| crystal | symmetry | theory | remark | highest Γ-point phonon frequency [cm⁻¹] |
|---|---|---|---|---|
| Pd2FeNiO4 | C2/m | PET-OMat-S (machine-learned potential) | without LO-TO splitting | 641 |
| TiVO4 | I-4m2 | MACE-MPA-0 (machine-learned potential) | without LO-TO splitting | 463 |